## anatase TiO2, (101) film at -3% biaxial strain, space group C2/m
r²SCAN+rVV10 results
remark: not checked against measurements
average bond length d_av of Ti: 1.927 Å
minimum first-shell bond length R_min of Ti: 1.881 Å
effective coordination number (ECN) of titanium: 5.9
maximum titanium offset with respect to its site in the ideal structure: 0.10 Å
maximum oxygen offset with respect to its site in the ideal structure: 0.12 Å

## Si-substituted anatase TiO2 (1 Si on Ti sites per 16 formula units), P-4m2, cell relaxed at zero pressure
r²SCAN+rVV10 results
remark: not checked against measurements
average bond length d_av of Ti: 1.942 Å
effective coordination number (ECN) of titanium: 5.9
average bond length d_av of Si: 1.807 Å
effective coordination number (ECN) of silicon: 6

## anatase-phase TiO2 with 1 Ti replaced by Dy and 1 O replaced by F in a cell of 8 formula units, most stable configuration found, cell and ions fully relaxed, Cm symmetry
r²SCAN+rVV10 results
remark: not checked against measurements; the anatase cell is probably only metastable
average bond length d_av of Ti: 1.937 Å
effective coordination number (ECN) of titanium: 5.8
average bond length d_av of Dy: 2.219 Å
effective coordination number (ECN) of dysprosium: 5.7

## yttrium- and tungsten-doped TiO2 anatase (2 Y and 1 W in place of titanium in 8 formula units), energetically preferred among sampled configurations, mechanically free, P1 structure
r²SCAN+rVV10 results
remark: not checked against measurements; the anatase cell is partly reconstructed
average bond length d_av of Ti: 1.925 Å
effective coordination number (ECN) of titanium: 5.5
average bond length d_av of Y: 2.297 Å
effective coordination number (ECN) of yttrium: 6.6
average bond length d_av of W: 1.850 Å
effective coordination number (ECN) of tungsten: 4.9

## (Al, Li) co-doped anatase TiO2 (2 Al_Ti + 2 Li_i in 8 f.u.), lowest-energy config. found, stress = 0, SG P-4m2
r²SCAN+rVV10 results
remark: not checked against measurements
average bond length d_av of Ti: 1.948 Å
effective coordination number (ECN) of titanium: 6
average bond length d_av of Al: 1.905 Å
effective coordination number (ECN) of aluminum: 6
average bond length d_av of Li: 1.915 Å
effective coordination number (ECN) of lithium: 4

## Zn-doped rutile TiO2 with 1 Zn replacing Ti and 1 O vacancy per 12 formula units, min-energy config. found, stress = 0, SG Pm
r²SCAN+rVV10 results
remark: not checked against measurements
average bond length d_av of Ti: 1.939 Å
minimum first-shell bond length R_min of Ti: 1.747 Å
effective coordination number (ECN) of titanium: 5.6
maximum titanium offset with respect to its site in the ideal structure: 0.37 Å
average bond length d_av of Zn: 1.989 Å
minimum first-shell bond length R_min of Zn: 1.950 Å

## TiO2 in the α-PbO2 structure with 2 Ti replaced by La and 1 oxygen vacancy in a cell of 12 formula units, lowest-energy config. found, stress = 0, SG P-1
r²SCAN+rVV10 results
remark: not checked against measurements; the α-PbO2-type cell is probably only metastable; the α-PbO2-type cell is partly reconstructed; the α-PbO2-type cell's phonons weren't tested
average bond length d_av of Ti: 1.924 Å
effective coordination number (ECN) of titanium: 5.1
average bond length d_av of La: 2.478 Å
effective coordination number (ECN) of lanthanum: 7.5

## anatase TiO2 with 3 Sc for Ti and 1 interstitial Sc in 16 formula units, lowest arrangement found, stress-free, space group P1
r²SCAN+rVV10 results
remark: not checked against measurements
average bond length d_av of Ti: 1.943 Å
effective coordination number (ECN) of titanium: 5.6
average bond length d_av of Sc: 2.062 Å
effective coordination number (ECN) of scandium: 5.7

## Zr-substituted anatase TiO2 (1 Zr on Ti sites per 8 formula units), (101)-oriented film under -2% biaxial strain, space group Cm
r²SCAN+rVV10 results
remark: not checked against measurements
average bond length d_av of Ti: 1.937 Å
minimum first-shell bond length R_min of Ti: 1.868 Å
effective coordination number (ECN) of titanium: 5.9
maximum titanium offset with respect to its site in the ideal structure: 0.14 Å
average bond length d_av of Zr: 2.052 Å
minimum first-shell bond length R_min of Zr: 2.014 Å

## rutile TiO2 with 2 Sc for Ti and 1 O vacancy in 8 formula units, lowest arrangement found, (110) film clamped to the lattice of IrO2, space group Imm2
r²SCAN+rVV10 results
remark: not checked against measurements; for one orientation of the dopants
average bond length d_av of Ti: 1.899 Å
minimum first-shell bond length R_min of Ti: 1.766 Å
effective coordination number (ECN) of titanium: 4.9
maximum titanium offset with respect to its site in the ideal structure: 0.41 Å
average bond length d_av of Sc: 2.108 Å
minimum first-shell bond length R_min of Sc: 2.085 Å

## rutile TiO2 supercell (8 formula units) with 1 La and 1 V substituting for Ti atoms, energetically preferred among sampled configurations, mechanically free, P1 structure
r²SCAN+rVV10 results
remark: not checked against measurements; the rutile cell is partly reconstructed
average bond length d_av of Ti: 1.909 Å
minimum first-shell bond length R_min of Ti: 1.765 Å
effective coordination number (ECN) of titanium: 5
maximum titanium offset with respect to its site in the ideal structure: 0.57 Å
average bond length d_av of La: 2.380 Å
minimum first-shell bond length R_min of La: 2.313 Å

## rutile TiO2–ZrO2 with (001) superlattice ordering, 7 and 1 cation planes in turn, stress-free, space group Pmna
r²SCAN+rVV10 results
remark: not checked against measurements
average bond length d_av of Ti: 1.953 Å
minimum first-shell bond length R_min of Ti: 1.873 Å
effective coordination number (ECN) of titanium: 5.8
maximum titanium offset with respect to its site in the ideal structure: 0.16 Å
average bond length d_av of Zr: 2.077 Å
minimum first-shell bond length R_min of Zr: 2.067 Å